Compound  Symmetry  Case  Theory  Remark  Result
ordered ZnS0.5Se0.5  Pmc2_1, #26  -  DFT (PBEsol)  -  low-frequency dielectric constant 9.5
Pb1 S1 Se2 Sn3 Te1  Pmmm, #47  -  DFT-LDA  -  bulk modulus K 58 GPa
ordered Ga0.5Al0.5Sb  Pm, #6  neutral lithium at an interstitial site, supercell size: 24 atoms, reference: pure elements  revTPSS  doubtful: it includes the strain energy of another functional's geometry  defect formation enthalpy ΔH_f -0.03 eV
Li1 Sb1 Te2(10-10) surface  P-3m1, #164  thickness t = 3.7 Å  optB88-vdW  -  work function 5.36 eV
ordered Ba0.5Sr0.5F2(100) surface  Pmn2_1, #31  thickness t = 8.0 Å  HSE06@PBE  -  electron affinity 0.90 eV
Ir1 Nb1 Ta2  Fm-3m, #225  -  r2SCAN meta-GGA  -  ΔH_f -0.45 eV per atom
Ge1 O4 Ti1  Cmmm, #65  palladium incorporated on the germanium sublattice, site fraction 1/4  r2SCAN meta-GGA  doubtful  substitution energy E_sub 4.04 eV
GaAl11  Amm2  neutral Ga-on-Al antisite (site 8 of 8), 36-atom cell  DFT (PBEsol)  -  average nearest-neighbor outward relaxation at the defect site 0.009 angstrom; maximum host-atom displacement 0.011 angstrom